DFT results

formula & symmetry & case & functional & remark & result \\
\hline
Zr$_{2}$Ti$_{2}$GaAl$_{3}$ & P2/m & - & DFT (r2SCAN) & - & average volume per atom 17.6 A^3/atom \\
TaAl & Cmmm & - & DFT-LDA & - & electronic DOS in a window of about ±0.2 eV centered on the Fermi energy 0.356 states/eV per atom; avg. Fermi velocity v$_{F}$ 5.614 10⁵ m/s \\
Fe$_{2}$CoNi (1 0 0) & Imm2 & 7.4 Å film & DFT (r2SCAN) & doubtful: it includes the strain energy of another functional's geometry & surface energy γ 2.23 J/m^2 \\
LiCuO (1 1 0) & I4/mmm & 12.0 Å film & PBE+D3 & - & ionisation energy 3.93 eV \\